Calculated properties

[transition-state theory on rev-vdW-DF2//r2SCAN+rVV10] methylated amorphous SiO2 with 2.8 × 10¹⁴ Si-CH3/cm² and 1.4 × 10¹⁴ OH/cm² (SiOCH model), trimethylamine adsorbed, 1.45 nm² cell, gas at 10 Pa (remark: not checked against measurements; one patch of a glass that a learned potential made; the slab may have a lower form): log10 θeq of the intact molecule at 250 °C, neglecting reactions = -5.2
[transition-state theory on HSE06-D3(BJ)//r2SCAN+rVV10] amorphous Si3N4 with 4.3×10¹⁴ cm⁻² NH2 and 4.3×10¹⁴ cm⁻² NH, tetrakis(dimethylamido)hafnium adsorbed on a full inhibitor layer of butyltrihydroxysilane (bound by Si(nBu)(OH)3 + NH2* → SiC4H11O3* + NH3; 3.4 per nm²), 1.16 nm² cell, gas at 10 Pa (remark: not checked against measurements; one patch of a glass that a learned potential made; the slab has a lower form; with estimated vibrations): log10 θeq of the intact molecule at 250 °C, neglecting reactions = -8.6
[transition-state theory on optB88-vdW//r2SCAN+rVV10] amorphous TiO2 with 4.1 OH per 100 Å² of surface, HfCl4 adsorbed on a full inhibitor layer of acetylacetone (enol) (bound by Hacac + OH* → C5H7O2* + H2O; 2.0 per nm²), 1.46 nm² cell, gas at 10 Pa (remark: not checked against measurements; one patch of a glass that a learned potential made; with estimated vibrations): log10 θeq of the intact molecule at 250 °C, neglecting reactions = 0.0
[transition-state theory on optB88-vdW//r2SCAN+rVV10] bare Ru(0001), NH3 adsorbed, 1.01 nm² cell, gas at 10 Pa (remark: not checked against measurements): log10 θeq of the intact molecule at 250 °C, neglecting reactions = -0.9
[transition-state theory on HSE06-D3(BJ)//r2SCAN+rVV10] amorphous HfO2 with 6.7 OH per 100 Å² of surface, dimethylbis(methylcyclopentadienyl)hafnium adsorbed on a full inhibitor layer of (dimethylamino)trimethylsilane (bound by SiMe3(NMe2) + H* → SiC3H9* + C2H7N; 2.5 per nm²), less one molecule per cell,, 1.19 nm² cell, gas at 10 Pa (remark: not checked against measurements; one patch of a glass that a learned potential made; with estimated vibrations): log10 θeq of the intact molecule at 250 °C, neglecting reactions = -2.9
[transition-state theory on optB88-vdW//r2SCAN+rVV10] amorphous Al2O3 with 7.2 OH per 100 Å² of surface, MoCl5 adsorbed on a full inhibitor layer of benzotriazole (bound by benzotriazole + OH* → C6H4N3* + H2O; 3.6 per nm²), less one molecule per cell,, 1.11 nm² cell, gas at 10 Pa (remark: not checked against measurements; one patch of a glass that a learned potential made; the slab has a lower form; with estimated vibrations): log10 θeq of the intact molecule at 400 °C, neglecting reactions = -2.9
[transition-state theory on optB88-vdW//r2SCAN+rVV10] TiN(100) (clean surface), bis(ethylcyclopentadienyl)ruthenium adsorbed on a full inhibitor layer of hexafluoroacetylacetone (enol) (bound by Hhfac → C5HO2F6* + ½ H2; 2.8 per nm²), less one molecule per cell,, 1.78 nm² cell, gas at 10 Pa (remark: not checked against measurements; its electronic state is in doubt; with estimated vibrations): log10 θeq of the intact molecule at 250 °C, neglecting reactions = -7.1
[transition-state theory on optB88-vdW//r2SCAN+rVV10] Cu2O(100) with 5.6 bridging OH/nm² (model of native copper oxide), H2O adsorbed on a full inhibitor layer of acetic acid (bound by AcOH + OH* → C2H3O2* + H2O; 5.6 per nm²), 1.43 nm² cell, gas at 10 Pa (remark: r2SCAN+rVV10 missed its lab check on layers' densities and losses; the reference surface relaxed to a lower form): log10 θeq of the intact molecule at 250 °C, neglecting reactions = -9.2